Calculated properties

Compound	Symmetry	Case	Functional	Remark	Formation energy relative to the unstrained crystal at -1.5% hydrostatic volume strain, charge +2, Fermi energy at the valence band edge [meV]	Formation energy relative to the unstrained crystal at +1.5% hydrostatic volume strain, charge +2, Fermi energy at the valence band edge [meV]	Change in defect formation energy at -2% biaxial strain in the (001) plane for charge state +2, with the Fermi level at the VBM [meV]	Change in defect formation energy at +2% biaxial strain in the (001) plane for charge state +2, with the Fermi level at the VBM [meV]	Change in defect formation energy at -1% strain under uniaxial stress along [100], charge state +2, Fermi level at the VBM [meV]	Change in defect formation energy at +1% strain under uniaxial stress along [100], charge state +2, Fermi level at the VBM [meV]
α-Al2O3	R-3c	C on Al's site next to Zr on Al's site, in its lowest form at each charge	HSE06	not checked against measurements	330	-331	645	-251	114	-42